Computed values

* reidite (zirconium silicate) (I41/a), -0.75% biaxial strain in the (110) plane: CHGNet 0.3.0 (machine-learned potential) E_strain 1.386 meV atom⁻¹, mean biaxial stress (tension positive) -2.927 GPa
* stannite Cu2HgSiTe4 (I-42m), -2% uniaxial strain along [100]: r2SCAN E_strain 1.494 meV atom⁻¹, uniaxial stress (tension positive) -0.819 GPa
* ZrSnSi2O8 (I-4), +1.5% biaxial strain in the (001) plane: rigid-ion Morse (force field) E_strain 7.493 meV atom⁻¹, mean biaxial stress (tension positive) 7.787 GPa
* BaScAgSe3 (P21/m), -1.6% biaxial strain in the (001) plane: PET-OMat-S (machine-learned potential) E_strain 2.434 meV atom⁻¹, mean biaxial stress (tension positive) -0.866 GPa
* MnGa4 (Im-3m), +2% biaxial strain in the (110) plane, other dimensions held: LDA (remark: not the ground state) E_strain 10.73 meV atom⁻¹, mean biaxial stress (tension positive) 5.068 GPa
* ordered Mg0.25Hg0.75S (R3m), +2% uniaxial strain along [1-100], other dimensions held: r2SCAN E_strain 2.590 meV atom⁻¹, uniaxial stress (tension positive) 1.682 GPa
* CsLaSn2O6 (P4/mmm), -0.5% uniaxial strain along [001]: r2SCAN E_strain 0.402 meV atom⁻¹, uniaxial stress (tension positive) -1.384 GPa
* calcite-type InBO3 (R-3c), +1% uniaxial strain along [1-100]: PET-OMat-S (machine-learned potential) E_strain 0.731 meV atom⁻¹, uniaxial stress (tension positive) 2.141 GPa
* hcp nickel (P63/mmc), +3% uniaxial strain along [0001]: PET-OMat-S (machine-learned potential) E_strain 8.658 meV atom⁻¹, uniaxial stress (tension positive) 8.479 GPa
* LaAlS3 (R-3c), -1.5% uniaxial strain along [1-100]: r2SCAN E_strain 1.085 meV atom⁻¹, uniaxial stress (tension positive) -1.152 GPa
* LiCo2SbSe4 (I-42m), -1.5% biaxial strain in the (001) plane: PET-OMAD-S (machine-learned potential) E_strain 1.070 meV atom⁻¹, mean biaxial stress (tension positive) -0.498 GPa
* ZrTa2SnSe8 (P2/m), -2% uniaxial strain along [010]: r²SCAN+rVV10 E_strain 3.795 meV atom⁻¹, uniaxial stress (tension positive) -2.413 GPa
* TiCr2AlC2 (P63/mmc), +2% uniaxial strain along [0001]: MACE-MPA-0 (machine-learned potential) E_strain 3.150 meV atom⁻¹, uniaxial stress (tension positive) 4.786 GPa
* TiPdNiAl (P-6m2), +2% biaxial strain in the (10-10) plane: EAM (force field) E_strain 3.930 meV atom⁻¹, mean biaxial stress (tension positive) 1.906 GPa
* BaSrMnZn2As2O2 (I4mm), +1% biaxial strain in the (001) plane, other dimensions held: MACE-MPA-0 (machine-learned potential) E_strain 1.940 meV atom⁻¹, mean biaxial stress (tension positive) 1.611 GPa
* phi-AgIn2 (I4/mcm), +1% uniaxial strain along [110]: PBEsol (remark: doubtful: the k-mesh, or the interpolation on it, may be too coarse) E_strain 0.010 meV atom⁻¹, uniaxial stress (tension positive) 0.132 GPa
* KTaO3 (Pm-3m), +1.5% shear strain between [110] and [001]: LDA E_strain 0.909 meV atom⁻¹, shear stress component 1.585 GPa
* CaBe2Ge2-type YIr2Si2, -1.2% uniaxial strain along [001]: PET-OMat-S (machine-learned potential) E_strain 1.270 meV atom⁻¹, uniaxial stress (tension positive) -2.067 GPa
* La2Pt3ZnSn4 (P-4m2), +1.5% biaxial strain in the (001) plane: SevenNet-l3i5 (machine-learned potential) E_strain 1.557 meV atom⁻¹, mean biaxial stress (tension positive) 0.703 GPa
* ZnSiO3 (R32), -0.5% biaxial strain in the (0001) plane: PBEsol E_strain 0.842 meV atom⁻¹, mean biaxial stress (tension positive) -2.646 GPa
* Y2Ga2Se (R-3m), -1.5% biaxial strain in the (0001) plane: PET-MAD-S 1.6 (machine-learned potential) E_strain 5.527 meV atom⁻¹, mean biaxial stress (tension positive) -2.675 GPa
* C8H9NSe (P-1), +1.5% biaxial strain in the (001) plane, other dimensions held: rVV10 E_strain 0.365 meV atom⁻¹, mean biaxial stress (tension positive) 0.373 GPa
* YPd5Al4 (P4/mmm), -1.5% uniaxial strain along [100]: HISS (remark: doubtful: differences from other cells or methods may come from unequal k-meshes, smearings or other settings) E_strain 0.718 meV atom⁻¹, uniaxial stress (tension positive) -1.163 GPa
* Mn3Ir (I4/mmm), +2.4% biaxial strain in the (001) plane: MACE-MPA-0 (machine-learned potential) E_strain 8.168 meV atom⁻¹, mean biaxial stress (tension positive) 3.958 GPa
* Pb6CdSTe6 (R3m), +0.5% biaxial strain in the (0001) plane: PBEsol E_strain 0.288 meV atom⁻¹, mean biaxial stress (tension positive) 0.316 GPa
* TaIrCo4 (F-43m), +0.75% biaxial strain in the (001) plane: MACE-MPA-0 (machine-learned potential) E_strain 1.729 meV atom⁻¹, mean biaxial stress (tension positive) 2.937 GPa
* LiH2I (P21/m), +1.5% biaxial strain in the (001) plane, other dimensions held: rev-vdW-DF2 E_strain 1.009 meV atom⁻¹, mean biaxial stress (tension positive) 0.518 GPa
* Cd2Zn3S2Te3 (R3m), +2% biaxial strain in the (0001) plane: PBEsol E_strain 5.708 meV atom⁻¹, mean biaxial stress (tension positive) 1.798 GPa
* ordered Ga0.5Al0.5Se (I4/mcm), +1.5% biaxial strain in the (001) plane: rSCAN E_strain 1.832 meV atom⁻¹, mean biaxial stress (tension positive) 0.888 GPa
* Cu4ZnHgSn2Se6Te2 (Cm), -1.5% uniaxial strain along [010]: PBEsol E_strain 1.019 meV atom⁻¹, uniaxial stress (tension positive) -0.816 GPa
* ordered Mg0.5Zn0.5O (Cm), +1.6% biaxial strain in the (001) plane, other dimensions held: PBEsol E_strain 5.010 meV atom⁻¹, mean biaxial stress (tension positive) 4.415 GPa
* X2-scandium oxyorthosilicate, -0.75% biaxial strain in the (001) plane: r2SCAN E_strain 1.280 meV atom⁻¹, mean biaxial stress (tension positive) -2.124 GPa